Computed values

Task: estimate the MVS result for Y2S2BrI [Pmm2] (on the lattice of Sc2S2BrI).
Answer: calculated Eg (direct) 2.584 eV